DFT results

formula, symmetry, method, volume per atom [Å3/atom]
Rb₂HgF₆, "Fm3̄m, cubic", DFT-PBEsol, 18.1